Computed values

formula & theory & computed least direct gap [eV] \\
\hline
half-Heusler RhSbTh & DFT-PBE & 1.15 \\